| Crystal | Symmetry | Case | Method | Remark | Result |
|---|---|---|---|---|---|
| TaIr2 | P6422 | - | rev-vdW-DF2 | - | density of states within about 0.2 eV of the Fermi energy 0.955 states/eV per atom |
| Fe3PtPdNi7 | Fmmm | Fmmm chemical order, 80% hetero-pairs | EAM (force field) | - | E − E(Pmm2 ordering) 4.042 meV atom⁻¹ |
| Tl2MnSiTe4 | I-42m | - | GAM | - | calculated band gap 0.60 eV |
| TaCo2Al | Fm-3m | +1% (001) biaxial strain, out-of-plane dimension fixed | PBEsol+SOC | - | calculated band gap 0.00 eV |
| Ir4Cu5Al3 | P3m1 | - | HISS+SOC | - | calculated band gap 0.00 eV |
| ordered Ga0.5Al0.5P0.5As0.5 | P3m1 | under biaxial strain of +1.5% in the (0001) plane | PBEsol+D3(BJ) | - | average electron effective mass 0.11 m₀ |
| NbFeIrNi | Pmmm | under biaxial strain of -3% in the (001) plane | PBEsol+DMFT | - | largest long-lived d-shell local moment in the paramagnetic state 0.764 μ_B; largest equal-time local magnetic moment of any d shell 1.892 μ_B; QP mass enhancement 1.829 |
| C28H22O2S4 | P21/c | under 1.5 GPa | HSE06+D3(BJ) | doubtful: the cell isn't fully relaxed | calculated band gap 1.67 eV |
| AsTe | Fm-3m | +0.5% uniaxial strain parallel to [001] | r2SCAN | - | density of states within about 0.2 eV of the Fermi energy 0.482 states/eV per atom; avg. Fermi velocity vF 15.86 10⁵ m/s; E(ε) − E(0) 0.229 meV atom⁻¹; σ_uniaxial (tensile > 0) 0.624 GPa |
| HfAlN | P4/nmm | - | PET-OMat-S (machine-learned potential) | - | formation enthalpy -1.03 eV atom⁻¹ |
| Ta12Cu3Ni | I4/mmm | - | HSE06 | - | atomic volume 16.5 A^3/atom |
| ordered In0.875Ga0.125Sb0.625As0.375 | P3m1 | under 4 GPa | HSE06 | - | calculated band gap 0.00 eV |
| ReB3 | R-3m | - | HSE06 | - | calculated band gap 0.00 eV |
| GeCO4 | I-4 | - | r2SCAN | - | average electron effective mass 0.61 m₀ |
| ordered Cu2ZrTe2.5S0.5 | Cm | under biaxial strain of +1.5% in the (001) plane | HSE06 | - | a-axis lattice constant 20.36 Å; b 4.118 Å; lattice parameter c 7.237 Å; density 6.122 g/cm^3; mean NN distance 2.556 Å; shortest center-to-vertex distance in the S coordination polyhedron 2.290 Å |
| PaAsSe | P4/nmm | - | PBEsol | - | lowest Γ-point phonon frequency excluding acoustic modes (imaginary reported as negative) 60.66 cm⁻¹ |
| Nb5Te2 | I4/mmm | under biaxial strain of -1% in the (001) plane | MS0 | - | density of states within about 0.2 eV of the Fermi energy 0.845 states/eV per atom |
| Mg4LaGa3 | P4/mmm | - | r²SCAN+SOC | - | atomic volume 22.5 A^3/atom |
| HfTi7N8O4 | Imm2 | - | PBEsol+U | - | calculated band gap 1.25 eV |
| CdCoF5 | Immm | non-spin-polarized | HSE06 | - | b 6.401 Å; lattice parameter c 7.949 Å; density 4.691 g/cm^3; mean NN distance 1.876 Å |
| BaLaFeSnO6 | Pc | - | r²SCAN+rVV10 | not the ground state | highest spin magnetic moment among all atomic sites 4.039 μ_B |
| Nb6AgPd3 | Amm2 | - | PBEsol | - | bulk modulus B 190 GPa |
| ordered Pb2HgS2.5Se0.5 | P3m1 | - | r2SCAN | - | density 6.265 g/cm^3; mean NN distance 2.714 Å; a-axis lattice constant 4.280 Å; lattice parameter c 24.55 Å; average distance from the Pb site to its 4 nearest neighbors 2.864 Å |
| BiTlF6 | Fm-3m | +1.2% uniaxial strain parallel to [001] | HSE06 | doubtful | reciprocal of the direction-averaged inverse hole effective mass 0.692 m₀ |